Calculated properties

* SrMn2C2 (#139): HISS density of states N(E) averaged over approximately EF ± 0.2 eV 0.180 states/eV per atom, DOS spin polarization near EF -18.30 %, maximum local spin moment 2.491 μB
* AgCuIn2Te4 (#121): TM volume 31 Å³ per atom